When random substitution of tantalum by tungsten in cubic TaC (Fm$\bar{3}$m) (12.0 per 100 lattice sites, or 24% of the Ta sites) is calculated with PBEsol, the typical W–W nearest-neighbor distance is 2.96 Å, the typical interatomic distance from tungsten to the closest tantalum atom is 3.02 Å, the typical interatomic distance from tungsten to the closest carbon atom is 2.14 Å, the typical Ta–Ta nearest-neighbor distance is 3.10 Å, the typical interatomic distance from tantalum to the closest carbon atom is 2.19 Å and the typical C–C nearest-neighbor distance is 3.09 Å.
When random substitution of aluminum by tungsten in cubic RuAl (Pm$\bar{3}$m) (2.8 per 100 lattice sites, or 6% of the Al sites) is calculated with PBEsol, the typical W–W nearest-neighbor distance is 4.72 Å, the typical interatomic distance from tungsten to the closest aluminum atom is 2.97 Å, the typical interatomic distance from tungsten to the closest ruthenium atom is 2.57 Å, the typical Al–Al nearest-neighbor distance is 2.96 Å, the typical interatomic distance from aluminum to the closest ruthenium atom is 2.57 Å and the typical Ru–Ru nearest-neighbor distance is 2.97 Å.